Calculated properties

(Ge, Ce) co-doped monoclinic Hf₀.₅Zr₀.₅O₂ (P21/c) with 6.25% Ge and 6.25% Ce on the cation sites (fully relaxed, single Hf₁₄Zr₁₄Ge₂Ce₂O₆₄ SQS) was studied in r2SCAN+rVV10, where its ECN(Ge) equals 5.2, its average bond distance of Ge to its bonded neighbors equals 1.905 Å, its ECN(Hf) equals 6.5, its average bond distance of Hf to its bonded neighbors equals 2.124 Å, its ECN(Zr) equals 6.4 and its average bond distance of Zr to its bonded neighbors equals 2.126 Å.
Ge:Hf₀.₇₅Zr₀.₂₅O₂ in the non-polar Pbcn phase, 6.25% Ge on cation sites (fully relaxed, single Hf₂₃Zr₇Ge₂O₆₄ SQS) was studied in r2SCAN+rVV10, where its ECN(Ge) equals 5.9, its average bond distance of Ge to its bonded neighbors equals 1.917 Å, its ECN(Hf) equals 5.8, its average bond distance of Hf to its bonded neighbors equals 2.079 Å, its ECN(Zr) equals 5.8 and its average bond distance of Zr to its bonded neighbors equals 2.097 Å.